{"compound": "Rb₂NaInCl₆", "space_group": "Fm3̄m", "method": "LDA", "calculated band gap [eV]": 3.13}
{"compound": "Al₂Se₂Te", "space_group": "I4₁md", "method": "HSE06", "calculated band gap [eV]": 3.32}
{"compound": "Ac₄N₂S₃", "space_group": "C2/m", "method": "r²SCANh", "calculated band gap [eV]": 2.15}
{"compound": "Ta₄InGeN₂", "space_group": "P6̄m2", "system": "constrained to the V₄InGeN₂ lattice", "method": "HISS", "calculated band gap [eV]": 0.00}
{"compound": "NaCl-type gallium(II) telluride", "system": "+6.75% shear deformation between [001] and [110]", "method": "HISS", "calculated band gap [eV]": 0.00, "experiment": "unstrained GaTe (layered, C2/m): band gap = 1.8 eV (0 K)"}
{"compound": "Ba₂Cu₂HfSeS₄", "space_group": "C2/m", "method": "HSE06", "calculated band gap [eV]": 0.88}
{"compound": "Pb₂HgSnSe₄", "space_group": "R3̄m", "method": "TPSSh", "calculated band gap [eV]": 0.53}
{"compound": "tantalum digermanide (TaGe₂)", "space_group": "P6₂22", "system": "external pressure of 10 GPa", "method": "LDA", "calculated band gap [eV]": 0.00, "experiment": "TaGe2 (C40, P6222) at ambient pressure: band gap = 0 eV (a metal, no gap)"}